Simulation summary

N on O's site in amorphous In-Ga-Zn oxide (In:Ga:Zn = 2:3:1), at an O site originally bonded to Ga at 1.85 Å, Ga at 2.02 Å, In at 2.09 Å, Fermi level at the conduction band minimum, against ½N2 and ½O2 / HISS (remark: a learned potential made the glass; not checked against measurements, and a related check on crystals missed; a single hole may be bound too weakly; one site in one model) / E_f (q = 0): 4.65 eV